{"formula": "Cr4S3Se3", "sg": "R3", "case": "neutral Cr vacancy (site 2 of 4), 30-atom cell, from the pure elements", "xc": "PET-OMat-S (machine-learned potential)", "formation energy [eV]": 1.41}